a GaAlN2(110) slab (space group P4/mmm) (12.4 Å thin film) was studied in PET-MAD-S 1.6 (machine-learned potential), where its surface energy per unit area equals 1.26 J m⁻².
Within HSE06@PBE, an ultrathin sheet of Sb4Se3Te3 (space group Cm) (3 layers thick) is found to have a theoretical E_g of 0.41 eV. Experiment gives bulk Sb2Se1.5Te1.5 (alloy) an optical gap of 0.09 eV (optical properties).
Within DFT (LDA), CoNiAlAs (space group Pmc21) is found to have an a of 3.386 Å, a lattice parameter b of 5.699 Å, a cell parameter along the c axis of 5.185 Å, a crystal density of 7.287 g cm⁻³, an average distance from each atom to its closest neighbor of 2.305 Å and a smallest interatomic separation of 2.274 Å.
a Ta2NbN3(010) slab (space group Ima2) (4.5 Å thin film) was studied in DFT (LDA), where its surface energy per unit area equals 3.79 J m⁻².
C (space group R-3m) was studied in rev-vdW-DF2, where its a equals 2.466 Å and its cell parameter along the c axis equals 20.35 Å.
a TiAu2(001) slab (space group I4/mmm) (12.7 Å thin film) was studied in DFT (PBEsol), where its average distance from each atom to its closest neighbor equals 2.776 Å, its extent of the slab's atomic coordinates along the surface normal equals 11.24 Å and its smallest interatomic separation equals 2.761 Å.
An ultrathin sheet of ScSbSe2Te (space group R3m) (number of layers: 1) was studied in SevenNet-l3i5+D3(BJ) (machine-learned potential), where its energy of cleavage equals 0.40 J m⁻².
Within DFT (PBEsol), Cl substituting for F in KAuF4 (space group I4/mcm) (1 in 16) (remark: doubtful: it includes the strain energy of another functional's geometry) is found to have a ΔE_sub of 1.43 eV.